DFT results

| crystal | space group | method | remark | net magnetization [Bohr magnetons per atom] |
|---|---|---|---|---|
| Zn4La3NaI2 | R-3m | DFT-r2SCAN | - | 0.00 |
| Sn4TcLi | I4/mcm | r2SCAN+rVV10 | - | 0.00 |
| RaAl6Ge2 | I4/mmm | DFT-r2SCAN | - | 0.00 |
| NbZr2H2 | I4/mmm | DFT-r2SCAN | - | 0.00 |
| BiInCs2H2 | Imm2 | r2SCAN+rVV10 | - | 0.00 |
| Hg3S3O4 | Cm | rev-vdW-DF2 | - | 0.00 |
| TaRb3O4 | I-42m | r2SCAN+rVV10 | - | 0.00 |
| calcium pernitride (CaN2) | C2/c | r2SCAN+rVV10 | - | 0.00 |
| InSbS2 | P1 | DFT-r2SCAN | - | 0.00 |
| Pd2SrSi2 | I4/mmm | DFT-PBEsol | - | 0.00 |
| GaErSr | Pnma | DFT-r2SCAN | 4f moments left out | 0.00 |
| Hf3ON2 | R-3m | DFT-r2SCAN | - | 0.00 |
| Ba8CaTe3O18 | P-3 | DFT-r2SCAN | - | 0.00 |
| scandium orthotantalate (ScTaO4) | I41md | DFT-r2SCAN | - | 0.00 |
| ULiO3 | R3c | r2SCAN+U | - | 0.00 |
| KOH·H2O | Cm | r2SCAN+rVV10 | - | 0.00 |
| ZrDyB4 | P6/mmm | DFT-r2SCAN | 4f moments left out | 0.00 |
| LiSbTeO6 | P312 | vdW-DF-cx | - | 0.00 |
| SnCa2AsBr5 | P3m1 | r2SCAN+rVV10 | - | 0.00 |
| Pb2YPdO6 | Cmmm | DFT-r2SCAN | - | 0.00 |
| thallium mononitrate (TlNO3) | R3m | DFT-r2SCAN | - | 0.00 |
| AlInTe3 | Cc | r2SCAN+rVV10 | - | 0.00 |
| tantalum oxide phosphate (TaO(PO4)) | Ama2 | DFT-r2SCAN | - | 0.00 |
| SnMg2BaGe | I4mm | DFT-r2SCAN | - | 0.00 |
| NiLi2Si | F-43m | DFT-r2SCAN | - | 0.00 |
| ZrO5C4 | P1 | r2SCAN+rVV10 | - | 0.00 |
| LiAlBr4 | P21/m | DFT-r2SCAN | - | 0.00 |
| AuHfSi | Pnma | DFT-PBEsol | - | 0.00 |
| Sb2As2O3Cl6 | P-4 | r2SCAN+rVV10 | - | 0.00 |
| SiSeS | Ima2 | DFT-HSE06 | - | 0.00 |
| Cs2C2 | Immm | r2SCAN+rVV10 | - | 0.00 |
| LiHoIn2 | Fm-3m | DFT-r2SCAN | 4f moments left out | 0.00 |